First-principles data

With HSE06 hybrid DFT, we obtain for Ta11Nb (Cmmm, #65) a density of states within about 0.4 eV of the Fermi level of 1.075 states/eV per atom.
Calculations on the (100) face of HfTiZnGa (I-4m2, #119) (film thickness 6.2 Å) with r²SCAN+SOC yield a work function of 4.0 eV.
With r2SCAN meta-GGA, we obtain for a Pt_Ni center (site 1 of 2) in Hf3Co2Ni4Si6 (C2/m, #12) (on 1 of 12 sublattice sites) a density of states within about 0.4 eV of the Fermi level of 0.394 states/eV per atom, a spin polarisation near the Fermi level of -5.71 %, a net spin moment of the cell of 9.244 μB and a largest spin moment on one atom of 1.039 μB.
Experimentally, KIO3 (P1) has an optical gap of 4.02 eV (single crystal, 298 K, optical absorption edge). Calculations on KIO3 (R3c) with HSE06 hybrid DFT yield a calculated widest gap near the Fermi level of 4.300 eV and a calculated gap between filled and empty levels of 4.300 eV.